Crystal & Symmetry & Method & E$_f$ [eV atom⁻¹] \\
\hline
rhombohedral C$_2$MgO$_6$Pb & R32 & r2SCANh & -1.83 \\
CsYCdSe3 & Cmcm & r2SCAN+rVV10 & -1.61 \\
tetragonal lithium manganese antimonide LiMnSb & P4/nmm & GGA-PBE & -0.29 \\
tetragonal beryllium tin fluoride BeSnF$_4$ & P4/n & rev-vdW-DF2 & -2.85 \\